Computed values

compound, theory, remark, result
film of NdS(100) [Fm-3m] on HgCdTe2(001) [P-4m2] [zincblende (100)], r2SCAN+rVV10, -, shortest interatomic distance across the interface 3.10 Å; interface dipole -1.88 eV
Er5Ga3/BeTe(001) interface, DFT-r2SCAN, -, interface energy -0.48 J/m^2
"F-43m ZnS(100) on F-43m AlP(100), fit 2", r2SCAN+rVV10 with HSE06 band edges, this method missed its lab check, conduction band offset Ec(ZnS) − Ec(AlP) 0.94 eV
"film of ZnSnP2(110) [I-42d] on AlInP2(112) [P-4m2] [zincblende (110)], fit 2", r2SCAN+rVV10 with dielectric-dependent hybrid r2SCAN band edges, not checked against measurements, valence band offset Ev(ZnSnP2) − Ev(AlInP2) 0.39 eV; conduction band offset Ec(ZnSnP2) − Ec(AlInP2) -0.20 eV
P6222 NbSi2(0001) on Fm-3m ThO2(111), r2SCAN+rVV10, -, shortest interatomic distance across the interface 1.76 Å; interface dipole 1.13 eV
film of Y2SiO5(11-1) [C2/c] on Ru(10-11) [P63/mmc], r2SCAN+rVV10, this method missed its lab check, "out-of-plane optical permittivity ε∞,⊥ of the film 3.34"
amorphous Mg0.9Al0.1O0.64N0.27 on 4H-SiC, DFT-r2SCAN, a learned potential made the glass, ρ (insulator) 2.799 g/cm3; ε∞ of the gate dielectric 3.536
P-3m1 BaMg2As2(0001) on Pnma La2TiO5(001), r2SCAN+rVV10 with HSE06 band edges, -, valence band offset Ev(BaMg2As2) − Ev(La2TiO5) 3.15 eV; conduction band offset Ec(BaMg2As2) − Ec(La2TiO5) -0.37 eV
P63/m Si3N4(10-10) on P63/mmc BN(0001), r2SCAN+rVV10 with HSE06 band edges, -, valence band offset Ev(Si3N4) − Ev(BN) 0.47 eV; conduction band offset Ec(Si3N4) − Ec(BN) 0.75 eV
P63/mmc Zr(10-10) on Pmn21 Cu2MgSiSe4(110), r2SCAN+rVV10, -, shortest interatomic distance across the interface 2.65 Å; interface dipole -0.54 eV
Pm-3m BaMoO3(111) on Immm Li2PdO2(011), r2SCAN+rVV10, this method failed a lab check: work of separation, W_sep 1.88 J/m^2
film of YGe(111) [Cmcm] on Na2HgO2(001) [I4/mmm], r2SCAN+rVV10, -, shortest interatomic distance across the interface 2.21 Å; interface dipole 1.98 eV
"AlSb0.375As0.625/GaSb0.5625As0.4375 heterostructure, pseudomorphic on InP(001)", HSE06 + SOC, -, conduction band offset Ec(GaAs0.4375Sb0.5625) − Ec(AlAs0.625Sb0.375) -0.252 eV; valence band offset Ev(AlAs0.625Sb0.375) − Ev(GaAs0.4375Sb0.5625) -0.578 eV; calculated band gap of AlSb0.375As0.625 1.523 eV; calculated band gap of GaSb0.5625As0.4375 0.693 eV
1L arsenene on a Ru(10-11) electrode, r2SCAN+rVV10, the sheet didn't stay whole, unrelaxed work of adhesion 3.380 J/m^2; vertical separation dz at the interface 1.893 Å; work function Φ of the contact 5.047 eV; change in E_vac after adding the 2D layer -0.578 eV
film of Ir4Si5(001) [P21/m] on Fe4N(100) [Pm-3m], r2SCAN+rVV10, -, W_sep 4.33 J/m^2; shortest interatomic distance across the interface 2.26 Å; work function difference (Ir4Si5 minus Fe4N) 0.27 eV
HfRu/InGaAs2(001) interface, r2SCAN with HSE06 band edges, this method failed its lab check, n-type Schottky barrier height 0.00 eV; p-type Schottky barrier height 0.52 eV